First-principles data

bare Al(111) slab, recoil ejection of Al from the surface, outward impulse perpendicular to the surface on the uppermost Al atom with 9 Al–Al bonds to the slab, recoil energy 4.55 eV, 0 K cell of area 0.83 nm², single simulation by r2SCAN molecular dynamics => magnetic moment from the spin density inside the Al's atomic spheres at a simulation time of 9.26 fs 0.00 Bohr magnetons, magnetic moment from the spin density inside the Al's atomic spheres at a simulation time of 19.23 fs 0.00 Bohr magnetons, magnetic moment from the spin density inside the Al's atomic spheres at a simulation time of 28.04 fs 0.00 Bohr magnetons, magnetic moment from the spin density inside the Al's atomic spheres at a simulation time of 39.44 fs 0.00 Bohr magnetons, magnetic moment from the spin density inside the Al's atomic spheres at a simulation time of 52.13 fs 0.00 Bohr magnetons, magnetic moment from the spin density inside the Al's atomic spheres at a simulation time of 64.18 fs 0.00 Bohr magnetons